{"compound": "Ga6P2AsSb3", "space_group": "Pm", "system": "(001) plane strained biaxially by -2.4%, remaining dimensions unchanged", "method": "PET-MAD-S 1.6 (machine-learned potential)", "strain energy [meV atom⁻¹]": 13.65, "mean biaxial stress (tension positive) [GPa]": -3.888}
{"compound": "cubic strontium titanate", "space_group": "Pm-3m", "system": "biaxial ε∥ = +2.4%, (001) plane", "method": "SevenNet-l3i5 (machine-learned potential)", "strain energy [meV atom⁻¹]": 13.91, "mean biaxial stress (tension positive) [GPa]": 7.291}
{"compound": "ZrSiC2", "space_group": "R3m", "system": "+2.25% uniaxial deformation along [0001], cell otherwise fixed", "method": "DFT (LDA)", "strain energy [meV atom⁻¹]": 7.504, "longitudinal stress in uniaxial tension (+) or compression (−) [GPa]": 8.186}
{"compound": "La2YLuO6", "space_group": "P2_1/c", "system": "biaxial ε∥ = +3%, (001) plane", "method": "DFT-PBE", "remark": "doubtful", "strain energy [meV atom⁻¹]": 18.91}
{"compound": "ordered Si0.5Ge0.5", "space_group": "Pmma", "system": "uniaxially strained by -1.6% along [001]", "method": "Tersoff (force field)", "strain energy [meV atom⁻¹]": 1.780, "longitudinal stress in uniaxial tension (+) or compression (−) [GPa]": -1.661}
{"compound": "TiSnS4", "system": "two-dimensional structure, under an in-plane biaxial strain of +1%", "method": "DFT-PBE", "strain energy [meV atom⁻¹]": 1.394, "avg. in-plane σ2D (tension > 0) [N/m]": 0.805}
{"compound": "ordered InP0.4As0.6", "space_group": "Imm2", "system": "biaxial ε∥ = -0.75%, (010) plane", "method": "DFT-r2SCAN", "strain energy [meV atom⁻¹]": 1.200, "mean biaxial stress (tension positive) [GPa]": -0.928}
{"compound": "ordered Sn0.25Si0.25Ge0.5", "space_group": "I-42d", "system": "(001) plane strained biaxially by -3%, remaining dimensions unchanged", "method": "PET-MAD-S 1.6 (machine-learned potential)", "strain energy [meV atom⁻¹]": 21.55, "mean biaxial stress (tension positive) [GPa]": -5.004}